* α-cristobalite SiO₂(101) (4.9 F/nm²) with 0.6 HF/nm² added, recoil ejection of H from the surface, one trajectory with 6.58 eV imparted along the outward normal to the topmost atom, H, held to the surface by 1 H-O bond, 1.63 nm² surface cell at 0 K: r2SCAN molecular dynamics gain in potential energy (at 1.6 fs) 1.87 eV, gain in potential energy (at 3.65 fs) 4.08 eV, gain in potential energy (at 6.97 fs) 5.02 eV, gain in potential energy (at 11.71 fs) 5.40 eV, gain in potential energy (at 17.71 fs) 5.58 eV